Within DFT-HSE06, the silicon self-interstitial in 4H-carborundum in P6<sub>3</sub>mc, hexagonal (most favourable atomic arrangement for each defect charge) (remark: not checked against measurements) is found to have a P<sub>min</sub> (q = 0), lowest principal value of the elastic dipole tensor P<sub>ij</sub> (P > 0 for expansion) of 9.1 eV, a median of the three elastic dipole tensor eigenvalues for the defect with charge 0 (positive when the crystal tends to expand) of 17.9 eV and a highest principal component of the elastic dipole tensor, P<sub>max</sub> (charge state 0, positive for expansion of the host) of 38.4 eV.